Computed values

## WZ Al0.67Sc0.33N(0001) between W-terminated WN(0001) plates with no voltage across them, 8 cation planes thick, ordered alloy with zigzag chains of the rarer cation, NiAs-type WN strained to fit the film, abrupt single-domain model, at the interface that the polarization points away from
r²SCAN+rVV10 results
remark: not checked against measurements
areal density of Sc(film)–W(electrode) contacts: 14.5 per nm²
length of the shortest contact between scandium in the film and tungsten in the electrode: 2.71 Å
interatomic distance averaged over Sc(film)···W(electrode) contacts: 3.19 Å

## W(110)/wz-Al0.67Sc0.33N(0001)/W(110) heterostructure under short-circuit conditions, 6 cation planes thick, ordered alloy with zigzag chains of the rarer cation, bcc W strained to fit the film, abrupt single-domain model, at the interface that the polarization points away from
r²SCAN+rVV10 results
remark: not checked against measurements
areal density of Sc(film)–W(electrode) contacts: 15.7 per nm²
length of the shortest contact between scandium in the film and tungsten in the electrode: 2.71 Å
interatomic distance averaged over Sc(film)···W(electrode) contacts: 3.31 Å